[OFR2] Cs2Zn2STe2 in C2/m, No. 12: calculated minimum direct energy gap = 1.771 eV